Calculations on a neutral Zn interstitial in magnesium cadmium zinc selenide MgCdZn2Se4 (space group P3m1) (32 atoms per supercell) with DD-r²SCANH yield a calculated largest spacing between adjacent energy levels near the Fermi level of 1.230 eV and a calculated highest occupied to lowest unoccupied eigenvalue gap of 1.230 eV.